First-principles data

| Formula | Symmetry | Theory | Result | experiment |
|---|---|---|---|---|
| PbCdZn4BeIn8Se20 | P1 | r²SCAN+rVV10 | density 5.52 g/cc; E_compound − E_competing phases 42 meV atom⁻¹; E_coh 3.26 eV atom⁻¹ | - |
| BBrH4Na2 | I41/a, #88 | r²SCAN+rVV10 | density 2.27 g/cc; E_compound − E_competing phases -3 meV atom⁻¹; E_coh 3.17 eV atom⁻¹ | - |
| HfO4Sn | Pmmm, #47 | r2SCAN | density 8.10 g/cc; E_compound − E_competing phases 23 meV atom⁻¹; E_coh 6.31 eV atom⁻¹ | - |
| LiTi2Ta2N5 | R-3m | r2SCAN | density 8.87 g/cc; E_compound − E_competing phases 120 meV atom⁻¹; E_coh 6.56 eV atom⁻¹; D(EF) 0.20 per eV per atom | - |
| AcGaO3 | Imma, #74 | r2SCAN | density 9.30 g/cc; E_compound − E_competing phases -46 meV atom⁻¹; E_coh 5.94 eV atom⁻¹ | - |
| Y2Pd3Hg5Te2 | Amm2 | r2SCAN | density 10.65 g/cc; E_compound − E_competing phases 98 meV atom⁻¹; E_coh 2.91 eV atom⁻¹; D(EF) 0.36 per eV per atom | - |
| Mn3FeZnAl3 | P4mm | r2SCAN | density 5.61 g/cc; E_compound − E_competing phases 30 meV atom⁻¹; E_coh 3.56 eV atom⁻¹; D(EF) 0.34 per eV per atom | - |
| Ni2Pt | Immm, #71 | r2SCAN | density 14.04 g/cc; E_compound − E_competing phases 15 meV atom⁻¹; E_coh 5.08 eV atom⁻¹; D(EF) 1.12 per eV per atom | - |
| Al2Te4Zn | Pmn21, #31 | r²SCAN+rVV10 | density 4.89 g/cc; E_coh 3.27 eV atom⁻¹ | Al2Te4Zn (defect chalcopyrite, I-4): density 4.95 g/cm³ (structure uncertain) |
| K2CuSc5Ta2W6O32 | P2 | r2SCAN | density 6.55 g/cc; E_compound − E_competing phases 24 meV atom⁻¹; E_coh 6.57 eV atom⁻¹ | - |
| Al3Ir4KSn | P4/nmm, #129 | r²SCAN+rVV10 | density 10.57 g/cc; E_coh 5.85 eV atom⁻¹; D(EF) 0.27 per eV per atom | - |
| B8Hg9Pr4Rh12Ru3 | P-62m, #189 | r2SCAN | density 11.30 g/cc; E_compound − E_competing phases 29 meV atom⁻¹; D(EF) 0.40 per eV per atom | - |
| Mg9Sb2Te6 | P-42m, #111 | r²SCAN+rVV10 | density 3.75 g/cc; E_compound − E_competing phases 82 meV atom⁻¹; E_coh 2.96 eV atom⁻¹ | - |
| KMo3O6 | P-1, #2 | r2SCAN | density 4.86 g/cc; E_coh 5.54 eV atom⁻¹; D(EF) 0.131 per eV per atom | - |
| AlCuLi2 | F-43m, #216 | r2SCAN | density 3.19 g/cc; E_compound − E_competing phases 8 meV atom⁻¹; E_coh 2.83 eV atom⁻¹; D(EF) 0.31 per eV per atom | - |
| Ba3Ge4 | P-4m2, #115 | r²SCAN+rVV10 | density 5.44 g/cc; E_compound − E_competing phases 81 meV atom⁻¹; E_coh 3.90 eV atom⁻¹; D(EF) 0.51 per eV per atom | - |